DFT results

We ran r2SCAN meta-GGA on Cu6 Ti2 W1 [#191] and found that its average DOS within approximately ±0.2 eV of the Fermi level is 0.345 states/eV per atom. When ScNi4Zn [F-43m] (+0.75% biaxial strain in the (001) plane) is calculated with SG4, the average DOS within approximately ±0.2 eV of the Fermi level is 0.656 states/eV per atom. We ran HSE06 hybrid DFT on C4 Hf1 Si2 Ti1 [#156] and found that its calculated electronic band gap is 1.74 eV. When Si3 Y1 [#221] is calculated with DFT-LDA, the volume is 16.8 Å3/atom. We ran DFT (PBEsol) on ZnSe [P42/mnm] (+1.5% biaxial strain in the (100) plane) and found that its conduction-band effective mass is 0.10 m0. As measured, unstrained ZnSe (F-43m) has an electron mass of 0.137 m_e (bare mass, polaron effect removed, cyclotron resonance). We ran DFT (PBEsol) on Nb2 Pt1 V1 [#131] (AFM, alternating (001) planes) and found that its net spin moment is 0.00 μB/atom. We ran r2SCAN+D3(BJ) on C4H4N6Te5 [#14] and found that its conduction-band effective mass is 1.93 m0. We ran r2SCAN+rVV10 on PtAg3 [Pm-3m] (+1.2% shear strain between [001] and [110]) and found that its average DOS within approximately ±0.2 eV of the Fermi level is 0.257 states/eV per atom, its ⟨vF⟩ is 9.355 10⁵ m/s, its strain energy is 0.371 meV atom⁻¹ and its shear component of the stress tensor is 0.660 GPa. When In1 Ni1 Y1 [#189] ((10-10) biaxial strain, ε = +3%) is calculated with DFT (PBEsol), the average DOS within approximately ±0.2 eV of the Fermi level is 0.800 states/eV per atom and the mean in-plane stress σ∥ (positive = tensile) is 3.683 GPa. We ran PBEsol+DMFT on CrPt12Sn3 [P4/mmm] and found that its long-time d-shell moment in the paramagnet (maximum over sites) is 3.669 μ_B and its largest instantaneous d-shell moment m_inst is 3.871 μ_B. When Ge5 Te6 [#166] ((0001) biaxial strain, ε = -1%) is calculated with r2SCAN+rVV10, the unit-cell parameter a is 4.039 Å, the c is 62.42 Å, the calculated density is 6.378 g/cm³, the average nearest-neighbor distance ⟨dNN⟩ is 2.826 Å, the shortest Te–neighbor distance in the first coordination shell is 2.770 Å and the maximum distance from Te to its first-shell neighbors is 3.155 Å. When In3 Ni4 Pd3 [#10] is calculated with DFT (PBEsol), the lowest q = 0 optical phonon frequency ν_opt (minus sign if imaginary) is 67.96 1/cm.